Simulation summary

Formula & Space group & System & Method & Result \\
\hline
C8 Mo3 Si5 & P3m1, #156 & (0001) biaxial strain, ε = -0.75% & LDA & N(E) within ~0.4 eV of E_F 0.391 states/eV per atom; strain energy 2.428 meV/atom; mean in-plane stress (negative in compression) -3.633 GPa \\
Cu2 O4 Si1 & I41/amd, #141 & (001) biaxial strain, ε = +1.6% & LDA & N(E) within ~0.4 eV of E_F 0.594 states/eV per atom; maximum spin magnetic moment on a single atom 0.000 Bohr magnetons \\
C4 Hf7 Nb1 & R3m, #160 & - & r2SCAN & N(E) within ~0.4 eV of E_F 0.396 states/eV per atom \\
Hf6AlSiC4 & P-6m2 & - & optB88-vdW & N(E) within ~0.4 eV of E_F 0.251 states/eV per atom \\